First-principles data

MgYAg2 (P4/mmm) by PBEsol -> elastic Debye temperature θD 235.7 K